Computed values

CdCu2GeSe2S2 (No. 1) by DFT (PBEsol) => volume per atom 21 Å³ per atom